Calculated properties

Formula, Space group, Method, Bulk modulus B [GPa]
MoZnAl2, I-4m2, r²SCAN, 152
Fe2VS3, P2_1/m, r²SCAN+rVV10, 36